First-principles data

pair of neutral Ta and Bi atoms in vacuum, state: lowest found, energy reference: free atoms
functional: scalar-relativistic Hartree-Fock
remark: not checked against measurements; lacks spin-orbit coupling, which matters here
E_int at R = 1.2 Å: 155.7 eV
E_int at R = 1.3 Å: 105.4 eV
E_int at R = 1.4 Å: 71.53 eV
E_int at R = 1.5 Å: 48.83 eV
E_int at R = 1.6 Å: 33.34 eV
E_int at R = 1.8 Å: 15.33 eV

trigonal YOF, C atom occupying an Y lattice site
functional: DD-RSH-CAM
remark: the host's gap may be too wide; this method missed its lab check
(+1/-1) defect level above the top of the valence band: 5.95 eV
(+1/-1) defect level below the bottom of the conduction band: 2.58 eV
(-1/-3) defect level above the top of the valence band: 6.64 eV
(-1/-3) defect level below the bottom of the conduction band: 1.89 eV